| Compound | Space group | System | Method | Mean atomic volume [Å³/atom] |
|---|---|---|---|---|
| Ag3In2Sn intermetallic | P4/mmm | ε_[100] = +0.75%, uniaxial | DFT-LDA | 19.7 |